bare Rh(111), surface Rh atom (bonded to 9 Rh, and to N of the adsorbate; 0.2 Å above the adsorbate-free surface's top heavy atom) beside intact adsorbed NF3, coverage 1.01 per nm² by r²SCAN ΔSCF on r²SCAN+rVV10 geometries (remark: its lab check passed, but had no case like this; at best metastable, as a reacted form is lower) -> Rh 3d5/2 BE (vs. EF, one-point calibration to experiment) 307.29 eV, ΔBE(Rh 3d5/2) vs. the substrate peak 0.07 eV, Rh 3d5/2 initial-state shift vs. the substrate line -0.10 eV, final-state component of the Rh 3d5/2 CLS (referenced to the substrate line) 0.17 eV